Task: estimate the r²SCAN+U+rVV10 result for CoAl(BO$_{3}$)$_{2}$ (R$\bar{3}$, No. 148) (temperature: 300).
Answer: r²SCAN+U Boltzmann transport lattice thermal conductivity κ$_{lat}$ along [001] at 300 K 43.88 W/m·K

Q: What does r²SCAN+U give for gamma′-V2O5 (Pnma) (temperature: 300)?
A: The r²SCAN+U Boltzmann transport lattice thermal conductivity κ$_{lat}$ along [001] at 300 K is 1.66 W/m·K.
Measurements on V2O5 (Pmmn) find a thermal conductivity of 4.4 W/(m K) (298 K).

Task: estimate the r²SCAN+U result for AgCuO$_{2}$ (I4$_{1}$/a, No. 88) (temperature: 300).
Answer: r²SCAN+U Boltzmann transport lattice thermal conductivity κ$_{lat}$ along [001] at 300 K 4.56 W/m·K

Task: estimate the r²SCAN+U result for BaCu2O4 (Pnma) (temperature: 300).
Answer: r²SCAN+U Boltzmann transport lattice thermal conductivity κ$_{lat}$ along [001] at 300 K 2.96 W/m·K

Q: What does r²SCAN+U give for PtTiO$_{4}$ (Cmmm, No. 65) (temperature: 300)?
A: The r²SCAN+U Boltzmann transport lattice thermal conductivity κ$_{lat}$ along [001] at 300 K is 48.49 W/m·K.

Task: estimate the r²SCAN+U result for Pt$_{2}$TiO$_{6}$ (P4$_{2}$/mnm, No. 136) (temperature: 300).
Answer: r²SCAN+U Boltzmann transport lattice thermal conductivity κ$_{lat}$ along [001] at 300 K 36.61 W/m·K

Q: What does r²SCAN+U give for SrMgMo$_{3}$O$_{8}$ (P6$_{3}$mc, No. 186) (temperature: 300)?
A: The r²SCAN+U Boltzmann transport lattice thermal conductivity κ$_{lat}$ along [001] at 300 K is 3.51 W/m·K.

Task: estimate the r²SCAN+U result for CuBO$_{2}$ (I$\bar{4}$2d, No. 122) (temperature: 300).
Answer: r²SCAN+U Boltzmann transport lattice thermal conductivity κ$_{lat}$ along [001] at 300 K 10.04 W/m·K

Q: What does r²SCAN+U give for delafossite CuGaO$_{2}$ (R$\bar{3}$m, No. 166) (temperature: 300)?
A: The r²SCAN+U Boltzmann transport lattice thermal conductivity κ$_{lat}$ along [001] at 300 K is 39.97 W/m·K and the enhancement of lattice thermal conductivity by isotopic purification at 300 K (r2SCAN+U) is 1.7 %.